Calculated properties

| formula | symmetry | system | theory | remark | result |
|---|---|---|---|---|---|
| ZnGaScO₄ (11-20) surface | No. 160 | film thickness 8.2 Å | LDA | - | ionisation energy 6.14 eV |
| AlInMgO₄ | No. 160 | V_Al⁰, 28-atom simulation cell, with respect to the elemental phases | r2SCAN | - | formation enthalpy 12.38 eV |
| Cd₃MgSn₄O₈ | - | freestanding sheet | WC | doubtful | ionisation energy 5.07 eV |
| TiHf₂Se₆ | No. 12 | freestanding sheet, number of layers: 2 | optB88-vdW | - | cleaving energy 0.40 J/m^2 |
| SnInAg | No. 38 | - | PET-OMAD-S (machine-learned potential) | - | mean atomic volume 22.5 Å³ per atom |
| 4H-Cu | No. 194 | - | LDA | - | near-Fermi-level density of states (DOS, window half-width ≈ 0.2 eV) 0.309 states/eV per atom; average electron speed at the Fermi level 9.935 10⁵ m/s |
| GaInSSe | No. 187 | Cd_Ga, 1-in-8 replacement | HSE06 | doubtful: the moment doesn't fit the electron count, so bands are partly filled on this k-mesh | calculated max. energy gap near EF 0.995 eV; calculated energy separation between the highest filled and lowest empty states 0.000 eV; net spin magnetisation per cell 0.500 μB; maximum local spin moment 0.080 μB |
| HgZn2Sn3P6 | P-4m2 | Nb substituting for Sn (site 2 of 2), 1 in 6 | HSE03 | doubtful: a missing or small moment may come from starting with too little spin, or none | net spin magnetisation per cell 0.000 μB; maximum local spin moment 0.001 μB |
| AlGa₃In₄N₈ | No. 81 | V_Ga⁰ (site 2 of 2), 32-site supercell | RPBE | - | calculated energy separation between the highest filled and lowest empty states 0.000 eV |
| LiInAsCl | R3m | (11-20) surface, 6.3 Å film | SCAN | - | ionisation energy 5.25 eV |
| Sc₄O₃Se₃ | No. 155 | - | PBE | - | electron band mass 2.10 mₑ |
| Zr₃HfO₈ | No. 25 | V_Zr⁰ (site 1 of 2), 24-site supercell | PBE | - | avg. 1NN radial relaxation around the defect (+ outward, − inward) 0.128 Å; maximum atomic displacement in the host lattice 0.184 Å |
| GaScN₂ | No. 74 | V_N⁰ (next to 3 Ga and 3 Sc), 32-atom simulation cell, with respect to the elemental phases | LDA | doubtful: it includes the strain energy of another functional's geometry | formation enthalpy 2.79 eV |
| PtIrSi₂ (100) surface | No. 31 | film thickness 7.1 Å | PBEsol | - | vacuum work function 4.97 eV |
| In₈CuAu | No. 21 | - | AM05 | doubtful: it includes the strain energy of another functional's geometry | heat of formation -0.01 eV/atom |
| MoSi₂C₃ | No. 156 | V_C⁰ (site 5 of 6), 48-site supercell | r2SCAN | - | near-Fermi-level density of states (DOS, window half-width ≈ 0.4 eV) 0.246 states/eV per atom |
| BaSrHfZrO6 | Pmmm | - | MACE-MPA-0 (machine-learned potential) | doubtful: the cell and its end members may not have kept one structure | enthalpy of mixing ΔH_mix from the P4/mmm end members Ba₂HfZrO₆ and Sr₂HfZrO₆ 1.808 meV per atom |
| C49 ZrSi₂ (001) surface | - | film thickness 3.7 Å | PBE | - | surface energy 1.55 J/m^2 |
| karelianite (V₂O₃) | - | neutral vanadium self-interstitial, in the vanadium-rich limit, using a cell of 40 atoms | PBE | - | formation enthalpy 0.79 eV |
| AlGa₄PAs₄ (100) surface | No. 44 | film thickness 4.0 Å | r2SCAN | - | average nearest-neighbour interatomic distance 2.354 Å; slab thickness between the outermost nuclei 2.607 Å; smallest interatomic separation 2.284 Å |
| Zr2Ta3 | R-3m | neutral Zr vacancy, 35-atom cell | PBEsol | - | near-Fermi-level density of states (DOS, window half-width ≈ 0.4 eV) 1.242 states/eV per atom |
| InAlB2Sb4 | Cm | (010) surface, 4.0 Å film | PBE+D3(BJ) | doubtful: it includes the strain energy of another functional's geometry | surface energy 0.49 J/m^2 |
| GeSi₇ | No. 160 | P_Ge, 1-in-4 replacement | SCAN | doubtful: it includes the strain energy of another functional's geometry | substitutional energy 0.21 eV |
| CoRh (10-10) surface | No. 166 | film thickness 6.1 Å | PBE | - | vacuum work function 4.62 eV |
| Ni₂Th | No. 227 | Bᵢ⁰, 24-site supercell | PBEsol | - | near-Fermi-level density of states (DOS, window half-width ≈ 0.4 eV) 0.920 states/eV per atom |
| Al₂Ga₃As₃Sb₂ | No. 119 | - | SevenNet-0 (machine-learned potential) | without LO-TO splitting | highest Γ-point phonon frequency 314 cm⁻¹ |
| InGa5Se6 | - | sheet | PBEsol | doubtful | ionisation energy 5.83 eV |
| Mo₂W₂Se₅Te₃ | No. 8 | - | HSE06@PBE | - | calculated max. energy gap near EF 1.197 eV; calculated energy separation between the highest filled and lowest empty states 1.197 eV |
| Li₂Si | No. 166 | V_Li⁰ (11-fold site), in the silicon-rich limit, using a cell of 24 atoms | PBEsol | - | formation enthalpy 0.89 eV |
| SnGe₃TeSe₃ | No. 6 | - | HSE06@PBE | - | calculated max. energy gap near EF 1.121 eV; calculated energy separation between the highest filled and lowest empty states 1.121 eV |
| Ti₇C₃N₄ | No. 160 | S_N (site 3 of 4), 25% S-doped | PBEsol | - | near-Fermi-level density of states (DOS, window half-width ≈ 0.4 eV) 0.366 states/eV per atom |
| NbMoCN | R3m | W substituting for Mo, 1 in 7 | LDA | - | near-Fermi-level density of states (DOS, window half-width ≈ 0.4 eV) 0.383 states/eV per atom |